First-principles data

Task: estimate the hybrid DFT (HSE06) result for a (001) slab of CaMgS2 (Cmcm) (d_slab = 10.9 Å).
Answer: calculated band-gap energy 4.15 eV

Q: What does r2SCAN+D3(BJ)-ATM give for the (110) surface of TiTa4Mo5 (P4/mmm) (9.0 Å film)?
A: The mean density of states in a window of roughly ±0.2 eV centred on E_F is 0.888 states/eV per atom.

Task: estimate the DFT (LDA) result for C substituting for N in Zr2InN (P21/m) (1 in 8).
Answer: mean density of states in a window of roughly ±0.4 eV centred on E_F 0.516 states/eV per atom

Q: What does DFT (PBEsol) give for the (100) surface of BaMnP (P4/nmm) (9.4 Å film)?
A: The calculated band-gap energy is 0.00 eV.

Task: estimate the DFT (r2SCAN) result for CaCu2Zn3 (P6/mmm).
Answer: lattice parameter a 5.245 Å and unit cell dimension c 4.054 Å

Q: What does r2SCAN+SOC give for Al substituting for Ge (site 1 of 3) in RhGe4 (P3121) (1 in 24)?
A: The mean density of states in a window of roughly ±0.4 eV centred on E_F is 0.237 states/eV per atom.

Q: What does r2SCAN-L give for a neutral nickel monovacancy in Rh3NiB2 (C2/m) (relative to the pure elements, supercell of 36 atoms) (remark: doubtful: it includes the strain energy of another functional's geometry)?
A: The formation energy E_f is 0.37 eV.

Task: estimate the hybrid DFT (HSE06) result for a (110) slab of ordered RbCl0.8I0.2 (C2/m) (d_slab = 13.4 Å).
Answer: ionisation energy 6.12 eV

Q: What does DFT (r2SCAN) give for a (001) slab of Sr3Si2As4 (C2/c) (d_slab = 9.3 Å)?
A: The E_vac − E_CBM is 2.97 eV.

Q: What does PBEsol+DMFT give for Cd substituting for V in VPd3 (Pm-3m) (1 in 8)?
A: The long-time d-shell moment in the paramagnet (maximum over sites) is 1.732 μB and the largest instantaneous d-shell magnetic moment is 2.447 μB.

Q: What does DFT (r2SCAN) give for iron at the silicon position (site 2 of 3) in HP2-silicon disulfide (on 1 of 12 sublattice sites)?
A: The total magnetic moment per cell is 4.008 μB and the maximum local spin moment is 3.053 μB.

Q: What does DFT (r2SCAN) give for the (110) surface of Hf4ZrRh (P4/mmm) (6.8 Å film)?
A: The electron work function is 3.93 eV.

Q: What does hybrid DFT (HSE06) give for a (100) slab of Hg2SnSiAs4 (I-4) (d_slab = 12.0 Å)?
A: The calculated minimum direct energy gap is 1.139 eV.

Q: What does DFT (PBEsol) give for WPt3Cu2 (P4/mmm)?
A: The formation energy from the elements is -0.22 eV atom⁻¹.

Q: What does DFT (PBEsol) give for a (110) slab of Fe5CoPt4 (Pmmm) (d_slab = 6.5 Å)?
A: The electron work function is 5.12 eV.

Q: What does PBE0@PBE give for a (110) slab of β-cristobalite-type germanium dioxide (I-42d) (d_slab = 5.4 Å)?
A: The ionisation energy is 9.78 eV.